Within r²SCAN on r²SCAN+rVV10 geometries, a free-standing (001) film of 6 cation layers cut from anatase (I41/amd) TiO2 (2×2 cell, with 3 HF taken up on each face per 57 Å² cell) (remark: not checked against measurements; these methods wrongly put other TiO2 phases below rutile) is found to have an energy above the bulk rutile polymorph (P42/mnm) plus free HF at 0 K of -136.1 meV per cation and an E$_{bulk}$(parent crystal) − E$_{bulk}$(rutile, P42/mnm) of -42.5 meV per cation.